Simulation summary

β-silicon nitride, temp. 300 K | r²SCAN | median speed (heat carriers along the worst direction): 4.5 km/s | median lifetime (heat carriers along the worst direction): 59 ps
Ca2Sb2S5 (P21/c), holes | HSE06+SOC | highest power factor over relaxation time (300 K): 7.7 ×10¹⁰ W/(m K² s) | highest power factor over relaxation time (600 K): 16 ×10¹⁰ W/(m K² s) | highest power factor over relaxation time (900 K): 26 ×10¹⁰ W/(m K² s)